1. Li4Fe3CoO8 (space group R-3m, #166): r2SCAN largest on-site spin moment 4.086 Bohr magnetons
2. Sb2RuFeO6 (space group R3): r2SCAN largest on-site spin moment 3.966 Bohr magnetons